DFT results

| compound | space group | experimental value | method | result |
|---|---|---|---|---|
| NaMnVO4 | No. 63 | - | r2SCAN+U | ρ_calc 3.68 g/cm^3 |
| CuMnS2 | No. 122 | - | PBE | ρ_calc 4.01 g/cm^3; formation energy ΔEcp relative to the most competing phases 64 meV atom⁻¹; cohesive energy Ec 3.82 eV per atom; N(EF) 0.45 per eV per atom |
| Zr3O4S2 | Imm2 | - | r²SCAN | ρ_calc 5.00 g/cm^3; formation energy ΔEcp relative to the most competing phases 91 meV atom⁻¹; cohesive energy Ec 6.84 eV per atom |
| BaMg | No. 221 | - | PBE | ρ_calc 3.24 g/cm^3; formation energy ΔEcp relative to the most competing phases 9 meV atom⁻¹; cohesive energy Ec 1.75 eV per atom; N(EF) 0.80 per eV per atom |
| MnPd2F6 | No. 65 | - | r2SCAN+U | ρ_calc 5.13 g/cm^3; formation energy ΔEcp relative to the most competing phases 17 meV atom⁻¹ |
| Na2CdGe2S6 | No. 43 | Na2CdGe2S6 (monoclinic, Cc): density 3.121 g/cm³ (calculated from X-ray cell) | r2SCAN+rVV10 | ρ_calc 3.18 g/cm^3; formation energy ΔEcp relative to the most competing phases 15 meV atom⁻¹; cohesive energy Ec 3.54 eV per atom |
| KTl2MoF6 | No. 225 | density 6 g/cm³ (elpasolite, powder) | r2SCAN+U | ρ_calc 5.89 g/cm^3; formation energy ΔEcp relative to the most competing phases 9 meV atom⁻¹ |
| Mo4FeNiB4 | No. 128 | - | r²SCAN | ρ_calc 8.66 g/cm^3; formation energy ΔEcp relative to the most competing phases 35 meV atom⁻¹; cohesive energy Ec 6.10 eV per atom; N(EF) 0.44 per eV per atom |
| CsAc2CuSe4 | P21/m | - | r2SCAN+rVV10 | ρ_calc 6.08 g/cm^3; formation energy ΔEcp relative to the most competing phases 92 meV atom⁻¹; cohesive energy Ec 4.67 eV per atom |
| LiMoO2 | No. 166 | - | r2SCAN+U | ρ_calc 5.53 g/cm^3; formation energy ΔEcp relative to the most competing phases -38 meV atom⁻¹ |
| OsTeSe | No. 31 | - | r²SCAN | ρ_calc 10.51 g/cm^3; formation energy ΔEcp relative to the most competing phases 32 meV atom⁻¹; cohesive energy Ec 4.48 eV per atom |
| Tm2Pt | Pnma | - | PBE | ρ_calc 12.26 g/cm^3; formation energy ΔEcp relative to the most competing phases -44 meV atom⁻¹; N(EF) 0.87 per eV per atom |
| Sr2BN2H | R-3m | - | r²SCAN | ρ_calc 3.20 g/cm^3; formation energy ΔEcp relative to the most competing phases 77 meV atom⁻¹; cohesive energy Ec 4.69 eV per atom |
| YMgMn4 | No. 216 | - | r²SCAN | ρ_calc 4.94 g/cm^3; cohesive energy Ec 3.15 eV per atom; N(EF) 0.60 per eV per atom |
| Na2TlLuO4 | No. 10 | - | r²SCAN | ρ_calc 7.66 g/cm^3; formation energy ΔEcp relative to the most competing phases 21 meV atom⁻¹; cohesive energy Ec 4.61 eV per atom |
| PtBr4 | No. 43 | PtBr4 (Pbca): cohesive energy 2.43 eV per atom (heats of formation) | r2SCAN+rVV10 | ρ_calc 6.54 g/cm^3; formation energy ΔEcp relative to the most competing phases 115 meV atom⁻¹; cohesive energy Ec 2.61 eV per atom |
| CoPt3Se8 | No. 164 | - | r2SCAN+rVV10 | ρ_calc 8.88 g/cm^3; formation energy ΔEcp relative to the most competing phases 5 meV atom⁻¹; cohesive energy Ec 4.17 eV per atom; N(EF) 0.24 per eV per atom |
| Li7Sn | No. 166 | - | PBE | ρ_calc 1.85 g/cm^3; cohesive energy Ec 2.01 eV per atom; N(EF) 0.29 per eV per atom |
| Sm4Mg14Ni3Cd3 | Pm | - | r²SCAN | ρ_calc 4.53 g/cm^3; formation energy ΔEcp relative to the most competing phases 34 meV atom⁻¹; N(EF) 0.54 per eV per atom |
| PbO2 | No. 137 | PbO2 (P42/mnm): density 9.3 g/cm³, cohesive energy 970.7 kJ/mol (298 K) | PBE | ρ_calc 9.66 g/cm^3; formation energy ΔEcp relative to the most competing phases 53 meV atom⁻¹; cohesive energy Ec 3.80 eV per atom; N(EF) 0.05 per eV per atom |
| Na3Fe2O5 | No. 2 | - | r2SCAN+U | ρ_calc 4.04 g/cm^3 |
| Sr6Lu17AgO32 | No. 6 | - | HSE06 | ρ_calc 8.86 g/cm^3; formation energy ΔEcp relative to the most competing phases 36 meV atom⁻¹ |
| RbCd4As3 | No. 166 | - | r2SCAN+rVV10 | ρ_calc 5.90 g/cm^3; formation energy ΔEcp relative to the most competing phases -9 meV atom⁻¹; cohesive energy Ec 2.25 eV per atom |
| Sr3Ge2As4 | No. 15 | - | r2SCAN+rVV10 | ρ_calc 4.81 g/cm^3; formation energy ΔEcp relative to the most competing phases 22 meV atom⁻¹; cohesive energy Ec 3.86 eV per atom |
| hexagonal CuS | - | density 4.682 g/cm³ (covellite, X-ray) | PBEsol | ρ_calc 4.86 g/cm^3; N(EF) 0.28 per eV per atom |
| CsInI4 | No. 22 | - | PBE | ρ_calc 1.44 g/cm^3; formation energy ΔEcp relative to the most competing phases 34 meV atom⁻¹; cohesive energy Ec 2.27 eV per atom |
| CsNaSe | No. 194 | - | r2SCAN+rVV10 | ρ_calc 3.74 g/cm^3; formation energy ΔEcp relative to the most competing phases 76 meV atom⁻¹; cohesive energy Ec 2.80 eV per atom |
| Cu2ZnTiS4 | No. 82 | - | r²SCAN | ρ_calc 3.71 g/cm^3; formation energy ΔEcp relative to the most competing phases 121 meV atom⁻¹; cohesive energy Ec 4.04 eV per atom |
| RbCdAuS2 | Pcca | - | r2SCAN+rVV10 | ρ_calc 5.73 g/cm^3; formation energy ΔEcp relative to the most competing phases 3 meV atom⁻¹; cohesive energy Ec 3.26 eV per atom |
| MnFeF4 | No. 109 | - | r2SCAN+rVV10 | ρ_calc 4.18 g/cm^3; formation energy ΔEcp relative to the most competing phases 6 meV atom⁻¹; cohesive energy Ec 4.63 eV per atom |
| MgV2O6 | I4/mmm | - | r²SCAN | ρ_calc 1.49 g/cm^3; formation energy ΔEcp relative to the most competing phases 48 meV atom⁻¹; cohesive energy Ec 5.74 eV per atom |
| Mn2CoGa | No. 166 | - | PBE | ρ_calc 8.13 g/cm^3; formation energy ΔEcp relative to the most competing phases 48 meV atom⁻¹; cohesive energy Ec 3.96 eV per atom; N(EF) 0.45 per eV per atom |